First-principles data

potassium manganese oxide KMnO2 (Pmmn, no. 59) / r2SCANh / enthalpy of formation: -2.0 eV/atom
vanadium tungsten iodide V2WI12 (P-31m, no. 162) / r2SCAN+rVV10 / enthalpy of formation: -0.4 eV/atom
cubic hafnium(IV) oxide (Fm-3m, no. 225) / DFT-PBE / enthalpy of formation: -3.4 eV/atom [measured: HfO2 (phase not stated): formation enthalpy -1118 kJ/mol (298 K)]
lithium zirconium chloride Li3Zr6Cl11 (P-3m1, no. 164) / DFT (r2SCAN) / enthalpy of formation: -1.7 eV/atom